Computed values

* tetragonal SrRh2B2N (space group I4/mmm, no. 139), at a pressure of 2.5 GPa: optPBE-vdW volume per atom 13 Å3/atom
* monoclinic CsRbLi2BrCl3 (space group Cm, no. 8): PET-OMat-S (machine-learned potential) volume per atom 31 Å3/atom